Computed values

At the DD-PBE0 on HSE06 geometries level, the Y_La defect in hexagonal La₂O₃ (charge +1, spin 1/2, about C1 symmetry, nucleus: La with 7 O at 2.32 to 2.80 Å, 2.8 Å from the atom with the most spin) (remark: the isotropic part lacks core polarization) shows a ¹³⁹La isotropic hyperfine coupling constant of -18.3 MHz and a ¹³⁹La dipolar hyperfine term A_dip (A∥ = A_iso + 2A_dip) of 0.78 MHz.